YBiO2I2, Se substituting for I (next to 1 Bi, 4 I, 4 O and 4 Y) in a sheet, 1 in 8 by GGA-PBEsol -> substitution energy 2.0 eV
Ca₃Zn₄ intermetallic (C2/m), Li_Zn (8-fold site), on 1 of 20 sublattice sites by SG4 (remark: doubtful: it includes the strain energy of another functional's geometry) -> substitution energy 0.5 eV
Pd5Zn6 (C2/m), Ag substituting for Pd (site 3 of 3), 1 in 15 by r²SCAN -> substitution energy 1.2 eV
YScSe2 (R-3m), Te substituting for Se, 1 in 14 by LDA (remark: doubtful: it includes the strain energy of another functional's geometry) -> substitution energy 1.2 eV
BaMnFeAs₂ (barium manganese iron arsenide) (I4̄m2), Cu_Mn, on 1 of 5 sublattice sites by r2SCAN+rVV10 (remark: doubtful: it includes the strain energy of another functional's geometry) -> substitution energy 0.2 eV
bixbyite In₂O₃ (Ia3̄), Sr_In (site 2 of 2), on 1 of 16 sublattice sites by HSE (remark: doubtful: it includes the strain energy of another functional's geometry) -> substitution energy 0.8 eV
Ba2H2O2ClI (P3m1), S substituting for Cl, 1 in 4 by r²SCAN -> substitution energy 3.5 eV
hexagonal La₂O₃ (P3̄m1), S_O (6-fold site), on 1 of 18 sublattice sites by r2SCAN+D3(BJ) -> substitution energy 1.9 eV
Ti₂BrI₅ (Amm2), Se_I (site 2 of 3), on 1 of 20 sublattice sites by r2SCAN+D3(BJ) (remark: doubtful: the cells may differ in a second way, such as a distortion that only some of them made, so their differences needn't come from the stated change) -> substitution energy 0.0 eV
Hf2NiSi3 (Fmmm), Sn substituting for Si (site 1 of 2), 1 in 18 by N12 (remark: doubtful: it includes the strain energy of another functional's geometry) -> substitution energy 2.4 eV
Al₄In₄P₅Sb₃ (Pm), Si_P (site 4 of 5), on 1 of 10 sublattice sites by r²SCAN (remark: doubtful) -> substitution energy 1.6 eV
Ta₂Nb₂MoP₅ (tantalum niobium molybdenum phosphide) (P6̄m2), Hf_Ta, on 1 of 6 sublattice sites by HSE (remark: doubtful: it includes the strain energy of another functional's geometry) -> substitution energy -0.4 eV
Hf₃SSe₃Te₂ (P3m1), Cl_S, on 1 of 4 sublattice sites by optB88-vdW -> substitution energy 0.3 eV
Cu₂Ba₂SSe₂ (C2/m), Ni_Cu, on 1 of 8 sublattice sites by HSE (remark: doubtful: it includes the strain energy of another functional's geometry) -> substitution energy -0.1 eV
Zr₅Si₃ (zirconium silicide) (Fmmm), Al_Si (9-fold site), on 1 of 12 sublattice sites by PET-OMat-S (machine-learned potential) -> substitution energy 1.5 eV
Ti₃Ta₃V₂C₄ (titanium tantalum vanadium carbide) (P3m1), Hf_Ta (site 2 of 3), on 1 of 12 sublattice sites by PET-OMat-S (machine-learned potential) -> substitution energy -0.1 eV
Ta₁₅Nb intermetallic (Cmmm), Mo_Ta (site 2 of 7), on 1 of 45 sublattice sites by GGA-PBEsol -> substitution energy -0.3 eV
Ag₆SiSO₈ (I4₁/amd), Nb_Ag (5-fold site), on 1 of 12 sublattice sites by GGA-PBEsol -> substitution energy -2.1 eV
C15 Cr₂Nb, vanadium dopant on a Cr site, on 1 of 16 sublattice sites by GGA-PBEsol -> substitution energy -0.2 eV
MgHf₂C (magnesium hafnium carbide) (R3̄m), B_C, on 1 of 13 sublattice sites by rev-vdW-DF2 (remark: doubtful: it includes the strain energy of another functional's geometry) -> substitution energy 0.8 eV
Bi₂Sr₂O₂Se₃ (C2/m), P_Se (10-fold site), on 1 of 9 sublattice sites by PBEsol+D3 (remark: doubtful: it includes the strain energy of another functional's geometry) -> substitution energy 2.0 eV
La₂Rh₂In intermetallic (P4/mbm), Ce_La, on 1 of 12 sublattice sites by r2SCAN+SOC (remark: doubtful: it includes the strain energy of another functional's geometry) -> substitution energy -0.2 eV
HgInAsSe (R3m), Ti substituting for In, 1 in 7 by HSE (remark: doubtful: it includes the strain energy of another functional's geometry) -> substitution energy -0.2 eV
InGaN2 (Pm), Cd substituting for Ga (site 2 of 3), 1 in 6 by SevenNet-0 (machine-learned potential) -> substitution energy 2.9 eV